Calculated properties

Al7BN8 (Cm, no. 8), point defect Ag(B), ordered phase of the alloy; HSE06 hybrid DFT; shortest Ag–N separation, defect charge -2: 2.25 Å; displacement of Ag from the lattice site in charge state -2: 0.07 Å